Formula & Space group & System & Method & Remark & Result \\
\hline
tetragonal barium iron niobate & P4/mmm & +2.4% shear strain between [100] and [001] & DFT-PBE & - & mean distance to the nearest neighbour 2.151 Å; shortest distance from O to its first shell of neighbours 1.972 Å; longest distance from O to its first shell of neighbours 2.016 Å \\
hexagonal BiGaNi3 & P-6m2 & - & MACE-MPA-0 (machine-learned potential) & - & shear modulus (Hill average) 31.00 GPa; Young's modulus (Hill average) 85.16 GPa; elastic constant C11 166.8 GPa; elastic constant C12 108.9 GPa; elastic constant C13 59.12 GPa; elastic constant C33 222.0 GPa \\
MgGeO3 & R32 & -1.6% biaxial strain in the (11-20) plane & MACE-MPA-0 (machine-learned potential) & - & energy relative to the unstrained cell 5.337 meV/atom; mean in-plane stress, positive in tension -5.496 GPa \\
tetragonal MgPbO2 & P4/nmm & - & MACE-MPA-0 (machine-learned potential) & doubtful: it relaxed to a cell whose proportions differ from the given one's by over 8%; without LO-TO splitting & highest zone-center phonon frequency 489 cm⁻¹ \\
monoclinic TaZrGe2Si2 & C2 & - & DFT-PBEsol & - & formation energy -0.5 eV per atom \\
orthorhombic TiSnO2Se & Pmm2 & - & SevenNet-0 (machine-learned potential) & - & volume 18 Å³ per atom \\
cubic NbZrLaKO6 & F-43m & at 2.5 GPa & DFT-PBE & - & computed band gap 0.0 eV \\
tetragonal ZrSi2C3 & I-4m2 & - & PET-OMat-S (machine-learned potential) & - & bulk modulus 176 GPa \\